| crystal | symmetry | case | functional | remark | result |
|---|---|---|---|---|---|
| zinc metasilicate | R3m | gallium at the zinc position, on 1 of 7 sublattice sites | HSE | doubtful: a hybrid seldom loses a moment, so this one has probably kept a false state from its start | calculated largest gap near EF 2.605 eV; calculated energy gap between occupied and unoccupied states 0.000 eV; total spin magnetic moment of the cell 0.000 μB; largest local magnetic moment (spin contribution) 0.000 μB |
| In4Ga3AlSb8 | Pm | - | r²SCANh | - | calculated largest gap near EF 0.567 eV; calculated energy gap between occupied and unoccupied states 0.567 eV |